Calculated properties

a collision-limit estimate on PBE0-D3(BJ) with Lindemann falloff run on gas-phase reaction cyclo[CH(SiI3)CHCHCHCH] → cyclo[CH(SiI2)CHCHCHCH] + I (remark: not checked against measurements) finished: log10 of the upper limit to the rate constant in s⁻¹ at 300 °C in 100 Pa of N2 = -8.4
a collision-limit estimate on ωB97M(2)//PBE0-D3(BJ) with Lindemann falloff run on gas-phase reaction BHBr2 → BHBr + Br (remark: not checked against measurements) finished: log10 of the upper limit to the rate constant in s⁻¹ at 300 °C in 100 Pa of N2 = -26.6
a collision-limit estimate on ωB97M-V//PBE0-D3(BJ) with Lindemann falloff run on gas-phase reaction SiH2Cl2 → SiH2Cl + Cl (remark: not checked against measurements) finished: log10 of the upper limit to the rate constant in s⁻¹ at 300 °C in 100 Pa of N2 = -27.2
a collision-limit estimate on ωB97M-V//PBE0-D3(BJ) with Lindemann falloff run on gas-phase reaction SiH(CH3)3 → Si(CH3)3 + H (remark: not checked against measurements) finished: log10 of the upper limit to the rate constant in s⁻¹ at 300 °C in 100 Pa of N2 = -19.5
a collision-limit estimate on ωB97M-V//PBE0-D3(BJ) with Lindemann falloff run on gas-phase reaction Sc(Me-amd)Cp2 → ScCp2 + Me-amd, Me-amd: N,N'-dimethylacetamidinate (remark: not checked against measurements; unsure, as CCSD(T) disagrees) finished: log10 of the upper limit to the rate constant in s⁻¹ at 300 °C in 100 Pa of N2 = -18.8
a collision-limit estimate on r2SCAN-D4//PBE0-D3(BJ) with Lindemann falloff run on gas-phase reaction TaH3Cp2 → TaH3Cp + Cp (remark: not checked against measurements) finished: log10 of the upper limit to the rate constant in s⁻¹ at 300 °C in 100 Pa of N2 = -18.6
a collision-limit estimate on PBE0-D3(BJ) with Lindemann falloff run on gas-phase reaction P(CH3)3 → P(CH3)2 + CH3 (remark: not checked against measurements) finished: log10 of the upper limit to the rate constant in s⁻¹ at 300 °C in 100 Pa of N2 = -8.4
a collision-limit estimate on ωB97M(2)//PBE0-D3(BJ) with Lindemann falloff run on the gas-phase reaction WBr5 → WBr4 + Br (remark: not checked against measurements; spin-orbit coupling is treated only roughly) finished: log10 of the upper limit to the rate constant in s⁻¹ at 300 °C in 100 Pa of N2 = -2.3
a collision-limit estimate on CCSD(T)//PBE0-D3(BJ) with Lindemann falloff run on the gas-phase reaction Ru(chd)(CO)3 → Ru(chd)(CO)2 + CO, chd: 1,3-cyclohexadiene (remark: not checked against measurements) finished: log10 of the upper limit to the rate constant in s⁻¹ at 300 °C in 100 Pa of N2 = 3.7
a collision-limit estimate on ωB97M-V//PBE0-D3(BJ) with Lindemann falloff run on gas-phase reaction cyclo[CH(CH(CH3)2)CH2CH2CH(CH3)CH2CH2] → cyclo[CH(CH3)CH2CH2CHCH2CH2] + CH3CHCH3 (remark: not checked against measurements) finished: log10 of the upper limit to the rate constant in s⁻¹ at 300 °C in 100 Pa of N2 = -10.1
a collision-limit estimate on r2SCAN-D4//PBE0-D3(BJ) with Lindemann falloff run on gas-phase reaction CHCF → CHC + F (remark: not checked against measurements) finished: log10 of the upper limit to the rate constant in s⁻¹ at 300 °C in 100 Pa of N2 = -35.2
a collision-limit estimate on r2SCAN-D4//PBE0-D3(BJ) with Lindemann falloff run on the gas-phase reaction Al(dmap)(CH3)2 → Al(CH3NCH2CH(CH3)O)(CH3)2 + CH3, dmap: 1-dimethylamino-2-propoxide (remark: not checked against measurements) finished: log10 of the upper limit to the rate constant in s⁻¹ at 300 °C in 100 Pa of N2 = -5.7